* wurtzite ZnS (P63mc), Re substituting for Zn, 1 in 24: r²SCAN (remark: doubtful: the run may have ended in a false, metastable or unconverged electronic or spin state) ΔE_sub 5.11 eV
* CaCo5 (P6/mmm): LDA DOS within ~0.4 eV of EF 1.545 states/eV per atom, spin polarization near EF -71.52 %, max. atomic spin moment ms 1.628 μB